First-principles data

LiNp4O12 (space group P-1)
functional: r2SCAN+U
calculated direct gap Eg^dir: 1.58 eV
calculated Eg^SOC: 1.09 eV

Li2NiCl4 (space group Cmmm, orthorhombic)
functional: hybrid DFT (HSE06)
calculated direct gap Eg^dir: 4.54 eV

Tb3CuSiS7 (space group P6_3, hexagonal)
functional: hybrid DFT (HSE06)
remark: 4f levels left out
calculated direct gap Eg^dir: 2.90 eV

CsNaSnF6 (space group Pbcn)
functional: hybrid DFT (HSE06)
calculated direct gap Eg^dir: 7.84 eV
calculated Eg^SOC: 7.84 eV
calculated smallest direct gap including spin–orbit coupling (SOC): 7.84 eV

Tl3TbBi2S6 (space group C2/m)
functional: hybrid DFT (HSE06)
remark: 4f levels left out
calculated direct gap Eg^dir: 1.96 eV

C8H14INO2Si (space group P2_1, monoclinic)
functional: r2SCAN+rVV10
calculated direct gap Eg^dir: 2.58 eV
calculated Eg^SOC: 2.35 eV

C18H16FNO (space group P21)
functional: hybrid DFT (HSE06)
calculated direct gap Eg^dir: 4.07 eV
calculated Eg^SOC: 4.07 eV

Na2CaCdAs2 (space group Pmc2_1, orthorhombic)
functional: hybrid DFT (HSE06)
calculated direct gap Eg^dir: 0.87 eV
calculated Eg^SOC: 0.79 eV

PoS2 (space group C2/m, monoclinic)
functional: hybrid DFT (HSE06)
calculated direct gap Eg^dir: 2.15 eV
calculated Eg^SOC: 1.24 eV
calculated smallest direct gap including spin–orbit coupling (SOC): 1.24 eV

Rb3Mn2GeBr9 (space group P-3m1, trigonal)
functional: hybrid DFT (HSE06)
calculated direct gap Eg^dir: 3.55 eV

PaV3O6 (space group R3, rhombohedral)
functional: hybrid DFT (HSE06)
calculated direct gap Eg^dir: 1.58 eV
calculated Eg^SOC: 1.57 eV

C20H20Cl2N2O4 (space group P-1, triclinic)
functional: hybrid DFT (HSE06)
calculated direct gap Eg^dir: 2.65 eV
calculated Eg^SOC: 2.65 eV

potassium hexafluoromanganate(IV) (K2MnF6) (space group Fm-3m, cubic)
functional: hybrid DFT (HSE06)
calculated direct gap Eg^dir: 5.77 eV

LuICl2 (space group C2/m, monoclinic)
functional: hybrid DFT (HSE06)
calculated direct gap Eg^dir: 4.85 eV
calculated Eg^SOC: 4.40 eV
calculated smallest direct gap including spin–orbit coupling (SOC): 4.62 eV

Bi2MgTe4 (space group R-3m, rhombohedral)
functional: hybrid DFT (HSE06)
calculated direct gap Eg^dir: 1.31 eV
calculated Eg^SOC: 0.28 eV
calculated smallest direct gap including spin–orbit coupling (SOC): 0.28 eV

Ag2Mg3F8 (space group C2/m, monoclinic)
functional: hybrid DFT (HSE06)
calculated direct gap Eg^dir: 4.62 eV
calculated Eg^SOC: 4.45 eV
calculated smallest direct gap including spin–orbit coupling (SOC): 4.52 eV